First-principles data

compound & symmetry & system & theory & remark & result \\
\hline
gas-phase reaction Si(vinyl)(OMe)3 → Si(OMe)3 + vinyl & - & - & PBE0-D3(BJ) & - & R(Si-C_LG) in the reactant, LG = leaving group 1.846 Å; total Wiberg-Mayer bond index to the leaving ligand 0.81; relaxed force constant of the bond that breaks 317 N/m; QTAIM charge of the leaving ligand in the reactant -0.71 e; electronic dissociation energy with fragments kept at their geometries in the reactant 458 kJ mol⁻¹ \\
diamond cubic Si & Fd-3m & Se on Si's site next to interstitial H, charge 0, C3v symmetry, atom: the defect's H, with 1 Si as neighbours & DFT (r2SCAN) & a nearby empty level may soften the modes too much & on-site force constant along the stiffest axis (all other atoms fixed) 13.6 eV/Å²; on-site force constant along the intermediate principal axis (all other atoms fixed) 2.35 eV/Å²; lowest eigenvalue of the single-atom Hessian (all other atoms frozen) 2.35 eV/Å² \\
the aqueous conversion of [Y(OH)2(H2O)5]⁺ (capped octahedral, singlet) to [Y(OH)2(H2O)6]⁺ (dodecahedral, singlet) & - & balanced by liquid water & LC-ωPBE-D3(BJ)/SMD//B3LYP-D4 with no outer waters & not checked against measurements & standard-state Gibbs free energy change (25 °C) 10.6 kJ mol⁻¹ \\
vacant O site in amorphous In–Ga–Zn oxide (In:Ga:Zn = 1:3:6) & - & simulation cell of 154 atoms, sample ID 6 & HISS + transition-state theory with r2SCAN prefactors & a learned potential made the glass; not checked against measurements; corrected for the glass's own relaxation & log10 of the effective defect diffusivity in cm²/s at 100 °C, Fermi level at the conduction band minimum, including trapping at charge 0 -31.5; log10 of the effective defect diffusivity in cm²/s at 200 °C, Fermi level at the conduction band minimum, including trapping at charge 0 -25.4; log10 of the effective defect diffusivity in cm²/s at 300 °C, Fermi level at the conduction band minimum, including trapping at charge 0 -21.5; log10 of the effective defect diffusivity in cm²/s at 400 °C, Fermi level at the conduction band minimum, including trapping at charge 0 -18.7 \\
t-HfO$_{2}$ (P42/nmc) & - & epitaxial constraint: polar phase (111), biaxial strain 0%, orientation chosen by lowest energy for this phase & DFT (r2SCAN) & not checked against measurements & shortest lattice parameter of the pseudocubic cell 5.055 Å; intermediate-length cell edge in the pseudocubic setting 5.056 Å; maximum pseudocubic lattice parameter 5.206 Å \\
a-InGaZnO$_{4}$ & - & Zn atom (bonded to 4 O; 3.18 Å from the defect) at interstitial H (charge -1; as H on metal; nearest metals Zn at 1.7 Å, In at 1.8 Å, Zn at 2.8 Å, In at 2.8 Å and Ga at 2.9 Å) & HSE06 on r2SCAN geometries & such values missed their lab check; a learned potential made the glass; usually not the lowest form at this charge & zinc-67 quadrupolar coupling C_Q 12.7 MHz \\
the reaction CH3C(CH2)(CH3)N* → CH3C(CH3)N* + CH2* on Al-terminated Al3Ta(110) & - & - & r2SCAN+rVV10//rev-vdW-DF2 & the same calculation in rev-vdW-DF2 missed its lab check & forward barrier E$_{a}$,fwd, referenced to the adsorbed reactant 0.86 eV \\
amorphous Al2O3 with 7.2 OH per nm² & - & MoOF4 adsorbed on a full inhibitor layer of aniline (bound by aniline + OH* → C6H6N* + H2O; 4.5 per nm²), 1.11 nm² cell & HSE06-D3(BJ)//r2SCAN+rVV10 & not checked against measurements; one patch of a glass that a learned potential made; the slab has a lower form & energy change on adsorption of the intact molecule (negative if bound) -0.34 eV \\
tetragonal (P42/nmc) HfO$_{2}$ co-doped with La on 12.5% and Ce on 6.25% of the cation sites, with compensating vacancies on 3.12% of the O sites & - & fully relaxed Hf$_{26}$La$_{4}$Ce$_{2}$O$_{62}$ supercell, one special quasi-random structure & DFT (LDA) & not checked against measurements; the tetragonal cell is distorted, and is tetragonal only on average; the cell is held, and may deform if free & direction-averaged optical permittivity 5.33 \\
antipolar orthorhombic (Pbca) Hf0.5Zr0.5O2 with Al on 6.25% of the cation sites and compensating vacancies on 1.56% of the O sites & - & clamped to the polar phase's (111) plane at +3% biaxial strain, in its own lowest orientation, one quasi-random Hf15Zr15Al2O63 cell & r2SCAN+rVV10 & - & average Bader charge of Al 2.59 e; average Bader charge of Hf 2.73 e; average Bader charge of Zr 2.68 e; average Bader charge of O -1.37 e \\
substrate-free Hf$_{0.5}$Zr$_{0.5}$O$_{2}$ film 6 cation layers thick, cut parallel to the (100) plane of the non-polar Pbcn crystal & - & clean film at a biaxial strain of +1.5%, Hf planes alternating with Zr planes, indexed to a 4.9 × 5.7 × 5.2 Å bulk cell & HSE06 on r2SCAN+rVV10 geometries & not checked against measurements & surface formation energy (mean of both faces, relative to the equally strained crystal) 1.75 J/m2; E$_{rel}$ (ref. bulk m-phase, P21/c, at zero strain) 642.2 meV per cation; energy of the equally strained parent crystal relative to the unstrained bulk monoclinic (P21/c) phase 87.5 meV per cation; magnitude of the vacuum potential step across the slab 0.00 eV \\
osmium & P6$_{3}$/mmc & free-standing 1.5 nm diameter [0001] nanowire, 54 atoms per unit cell & PBEsol on rescaled r2SCAN geometries & functionals differ widely on its moments & density of states at the Fermi level 1.44 states/(eV atom) \\
Cl interstitial in amorphous In-Zn-O (In:Zn = 1:5) & - & at a site where it rests at charge -1 as a chloride ion, with Cl bonded to Zn at 2.55 Å, In at 2.55 Å, Zn at 2.77 Å, Zn at 2.81 Å, Fermi level at the conduction band minimum, against ½Cl2 & DD-PBE0 & a learned potential made the glass; not checked against measurements; one site in one model; includes a lasting rearrangement of the glass & formation energy in charge state -1 -1.21 eV \\
the reaction W((CH3)3CN)(N(CH3)2)* → W((CH3)3CN)* + N(CH3)2* on W(110) & - & - & harmonic transition-state theory on optB88-vdW//rev-vdW-DF2 & the same calculation in rev-vdW-DF2 missed its lab check on barriers; a bond is so stretched that an adsorbate may be little more than its pieces; a ligand is bound by another atom than usual & log10 of the reverse rate coefficient in s⁻¹ per surface site at 300 °C, for unit coverages of the reacting species 5.0 \\
H_i in a-In-Ga-Zn-O (In:Ga:Zn = 5:1:3) & - & simulation cell of 168 atoms, sample ID 6 & r2SCAN + transition-state theory & a learned potential made the glass; not checked against measurements & H/D diffusivity ratio, D$_{H}$/D$_{D}$, at 100 °C 1.5; H/D diffusivity ratio, D$_{H}$/D$_{D}$, at 200 °C 1.4; H/D diffusivity ratio, D$_{H}$/D$_{D}$, at 300 °C 1.3; H/D diffusivity ratio, D$_{H}$/D$_{D}$, at 400 °C 1.3 \\
HfB$_{2}$ & P6/mmm & Cu substituting for B, rich limits set by the pure elements or spontaneous vacancies, ignoring other compounds & RPBE on r2SCAN geometries & not checked against measurements; may not be converged with the cell's size & E$_{sol}$(Cu), Hf-rich, μ_Cu = E$_{bulk}$(Cu) 1.00 eV; E$_{sol}$(Cu), B-rich, μ_Cu = E$_{bulk}$(Cu) 2.46 eV \\
zinc monoselenide & - & Ge substitutional on Se ($\mathrm{Ge_{Se}}$) & hybrid DFT (HSE06) & - & zero-phonon energy for hole capture at a centre of charge -1 1.43 eV; d$_{FC}$ (hole capture, initial charge state -1) 0.42 eV; average phonon energy for hole capture in charge state -1 20 meV; lower bound on the Huang–Rhys factor S for hole capture in charge state -1 20.9; classical barrier ΔE$_{b}$ for non-radiative hole capture in the -1 charge state 0.60 eV; photoluminescence peak energy for radiative recombination of a valence-band hole with the defect in charge state -1 1.01 eV \\
pristine Ru(0001) against a methylated amorphous SiO$_{2}$ model of SiOCH bearing 2.8 Si-CH$_{3}$ and 1.4 OH groups per nm² & - & initial uptake of bis(ethylcyclopentadienyl)ruthenium after the inhibitor iodoethane (100 Pa; a layer with a one-molecule gap in each cell wherever it stays), partial pressure of the precursor: 10 Pa & transition-state theory on optB88-vdW//r2SCAN+rVV10 (no better than guessing on published processes) & r2SCAN+rVV10 missed its lab check on sticking probabilities; first steps on ideal surfaces, not a film's selectivity; one patch of a glass that a learned potential made; the slab may have a lower form; this approach missed its lab check on selectivity; uptake on Ru(0001) may be too high; uptake on SiOCH may be too high & orders of magnitude by which uptake on Ru(0001) is faster than on SiOCH at 250 °C 14.7; orders of magnitude by which uptake on Ru(0001) is faster than on SiOCH at 350 °C 12.4 \\
amorphous In-Ga-Zn oxide (In:Ga:Zn = 2:1:1) & - & Ga atom (bonded to 6 O; 2.52 Å from the defect) at interstitial H (charge +1; as a hydroxyl; nearest metals Ga at 2.3 Å, In at 2.4 Å, Ga at 2.5 Å, Ga at 2.8 Å and In at 3.0 Å) & HSE06 on r2SCAN geometries & such values missed their lab check; a learned potential made the glass & NQCC C_Q for Ga-71 12.6 MHz \\
one Sr atom on freestanding single-layer graphene hosting a DV(555-777) defect & - & - & RPBE on r2SCAN+rVV10 geometries & not checked against measurements & penetration barrier through the sheet from the landing site 9.41 eV \\
amorphous phase of In-Ga-Zn-O with 1:1:4 cation stoichiometry & - & O atom (bonded to 4 Zn at 1.93 to 2.04 Å), undefected host, quenched structure no. 2 & LAK on r2SCAN geometries & such values missed their lab check; a learned potential made the glass & ¹⁷O quadrupole coupling C_Q (eQV_zz/h) 1.64 MHz \\
O vacancy near the SiO$_{2}$/Si$_{0.5}$Ge$_{0.5}$(001) interface, with Si$_{0.5}$Ge$_{0.5}$ strained to Si & - & 0.3 Å from interface 1 on the Si$_{0.5}$Ge$_{0.5}$ side, site with 2 Si neighbors & TASK & one site in one model; shallow levels aren't counted & stable charge state q for E$_{F}$ anywhere in the Si$_{0.5}$Ge$_{0.5}$ band gap 0.00 e \\
surface dissociation step CH$_{3}$CH$_{2}$CH$_{2}$CH$_{2}$* + * → CH$_{3}$CH$_{2}$CH$_{2}$CH* + H* on Co/Si-terminated CoSi(100) & - & - & harmonic transition-state theory on rev-vdW-DF2 & this method missed its lab check on barriers & log10(k$_{1}$/s⁻¹), forward step, T = 200 °C 7.9; log10(k$_{1}$/s⁻¹), forward step, T = 300 °C 8.7; log10(k$_{1}$/s⁻¹), forward step, T = 400 °C 9.3; log10 of the reverse rate coefficient in s⁻¹ per surface site at 300 °C, for unit coverages of the reacting species 11.7 \\
Ga$_{3}$Rh & P4$_{2}$/mnm & r2SCAN-optimized geometry & r2SCAN with spin–orbit coupling + Boltzmann transport with a constant mean free path & the same calculation in r2SCAN missed its lab check; a component's sign depends on the scattering that is assumed & ordinary Hall effect (OHE) coefficient in a weak a-axis magnetic field at 295 K (negative for electrons) 7.96 ×10⁻¹⁰ m³/C; R$_{H}$ (ordinary, B → 0, B ∥ c, T = 295 K, negative if electron-like) -27.3 ×10⁻¹⁰ m³/C; orientationally averaged weak-field ordinary Hall coefficient at 295 K -3.78 ×10⁻¹⁰ m³/C \\